First-principles data

Crystal	Space group	Case	Theory	Result
rhombohedral ordered CdS0.5Te0.5	R-3m, #166	under an applied pressure of 2 GPa	LDA	density of electronic states g(E) within roughly 0.2 eV on either side of the Fermi level 0.261 states/eV per atom; average Fermi velocity 5.668 10⁵ m/s
Pb2Zn2Se3Te	C2	-	LDA	atomic volume 29.0 A^3/atom
monoclinic SrCaYAgSe4	P2/m, #10	+0.8% biaxial strain parallel to (001)	r2SCAN	length of lattice vector a 7.265 Å; cell length b 4.243 Å; length of lattice vector c 7.315 Å; crystal density 5.005 g/cm³; mean NN distance 2.924 Å; smallest first-neighbour distance of selenium 2.863 Å
SnGe2Te3	Cm	-	rev-vdW-DF2	enthalpy of formation -0.23 eV/atom
Co2Al2Si	P-3m1	-	MS2	enthalpy of formation -0.46 eV/atom
monoclinic SnSi4O9	C2, #5	constrained to the SnGe4O9 lattice	PBEsol	lowest Γ-point phonon frequency excluding acoustic modes (imaginary reported as negative) 49.16 1/cm; average ε_∞ 3.417; n_avg (long-wavelength limit, mean over directions) 1.848
rhombohedral Zn3S2Se	R3m, #160	+1.5% biaxial strain parallel to (0001)	r2SCAN	out-of-plane strain normal to (0001) -0.871 %
tetragonal KMgBi	P4/nmm, #129	under an applied pressure of 2 GPa	LDA	lowest Γ-point phonon frequency excluding acoustic modes (imaginary reported as negative) 56.54 1/cm
monoclinic Mg2BeHgZn2S6	C2, #5	-	optPBE-vdW	electron effective mass m* 0.22 m0
hexagonal Hf2TiMnAl3	P6mm, #183	-2% [11-20] uniaxial strain	MACE-MPA-0 (machine-learned potential)	strain energy per atom 3.333 meV atom⁻¹; σ_uniaxial (tensile > 0) -3.128 GPa
hexagonal Hf3In3Al2	P-62m, #189	-	PBEsol	enthalpy of formation -0.24 eV/atom
cubic Pt2CuGa	Fm-3m, #225	-	r²SCAN+D3(BJ)-ATM	density of electronic states g(E) within roughly 0.2 eV on either side of the Fermi level 0.442 states/eV per atom; average Fermi velocity 6.731 10⁵ m/s